With r2SCAN+rVV10, we obtain for a two-dimensional structure of ordered MoS0.5Se1.5 (Pmn21) (layer count 2) (remark: doubtful) an E_vac − E_CBM of 4.53 eV.

With DFT-LDA, we obtain for a sheet of PtS2 (P-3m1) (4 layers) an E_vac − E_CBM of 5.20 eV.